Simulation summary

Experimentally, unstrained TaNbWMo (bcc, Im-3m) has a density of 13.7 g/cm³. According to DFT (r2SCAN), TaNbWMo (F-43m) (+2.25% uniaxial strain along [001]) has a ρ_calc of 13.62 g/cm³, an average nearest-neighbor distance of 2.799 Å, a smallest first-neighbour distance of tantalum of 2.799 Å, a d_max from Ta to its first coordination shell of 2.799 Å and a ⟨ε_⊥⟩ of -0.702 %.
At the DFT (r2SCAN) level, Hf4FeCu3 (P4/mmm) shows a ρ_calc of 12.09 g/cm³, an average nearest-neighbor distance of 2.767 Å, a lattice parameter a of 3.197 Å, a c lattice constant of 12.90 Å and an average distance from the Hf site to the atoms in its nearest-neighbour shell of 2.890 Å.
At the DFT (r2SCAN) level, Fe6ZnGe (P4/mmm) shows a ρ_calc of 8.169 g/cm³, an average nearest-neighbor distance of 2.568 Å, a lattice parameter a of 3.640 Å, a c lattice constant of 7.258 Å and an average nearest-neighbor distance at the 12-coordinate Zn site of 2.569 Å.
As measured, MoSe2 (hexagonal, P63/mmc) has a density of 6.9806 g/cm³ (single crystal). According to r2SCAN+rVV10, MoSe2 (R-3m) has a ρ_calc of 6.878 g/cm³, an average nearest-neighbor distance of 2.547 Å, a lattice parameter a of 3.299 Å, a c lattice constant of 39.03 Å and an average nearest-neighbor distance at the 6-coordinate Mo site of 2.548 Å.
At the DFT (r2SCAN) level, WRu2Co (Pmm2) shows a ρ_calc of 13.99 g/cm³, an average nearest-neighbor distance of 2.614 Å, a lattice parameter a of 3.761 Å, a b of 3.762 Å, a c lattice constant of 7.465 Å and an average nearest-neighbor distance at the 12-coordinate W site of 2.653 Å.
At the DFT (r2SCAN) level, Ta2IrAl3 (P63/mmc) shows a ρ_calc of 11.52 g/cm³, an average nearest-neighbor distance of 2.629 Å, a lattice parameter a of 5.132 Å, a c lattice constant of 8.029 Å and an average nearest-neighbor distance at the 6-coordinate Ir site of 2.511 Å.
At the DFT (r2SCAN) level, RePdO4 (P21/c) shows a ρ_calc of 8.904 g/cm³, an average nearest-neighbor distance of 1.928 Å, a lattice parameter a of 5.477 Å, a b of 4.781 Å, a c lattice constant of 5.256 Å and a β angle of the conventional unit cell of 104.9 deg.
At the DFT (r2SCAN) level, Sn2Pb3Se3Te2 (R-3m) shows a ρ_calc of 7.325 g/cm³, an average nearest-neighbor distance of 3.112 Å, a lattice parameter a of 4.425 Å, a c lattice constant of 54.19 Å and an average nearest-neighbor distance at the 6-coordinate Pb site of 3.187 Å.
According to DFT (r2SCAN), Sr2LuBiO6 (C2/m) has a ρ_calc of 7.416 g/cm³, an average nearest-neighbor distance of 2.192 Å, a lattice parameter a of 10.20 Å, a b of 5.922 Å, a c lattice constant of 5.948 Å and a β angle of the conventional unit cell of 125.3 deg.
According to DFT (PBEsol), WCrNi6 (Pmm2) has a ρ_calc of 11.05 g/cm³, an average nearest-neighbor distance of 2.445 Å, a lattice parameter a of 4.107 Å, a b of 4.947 Å, a c lattice constant of 4.349 Å and an average nearest-neighbor distance at the 12-coordinate W site of 2.513 Å.
At the DFT (r2SCAN) level, IrAl2BiO8 (Cmmm) shows a ρ_calc of 7.634 g/cm³, an average nearest-neighbor distance of 1.926 Å, a lattice parameter a of 6.382 Å, a b of 6.430 Å, a c lattice constant of 6.182 Å and an average nearest-neighbor distance at the 6-coordinate Al site of 1.927 Å.
At the DFT (r2SCAN) level, MoMn3Pd12 (P4/mmm) shows a ρ_calc of 10.71 g/cm³, an average nearest-neighbor distance of 2.736 Å, a lattice parameter a of 3.902 Å, a c lattice constant of 15.66 Å and an average nearest-neighbor distance at the 12-coordinate Mo site of 2.738 Å.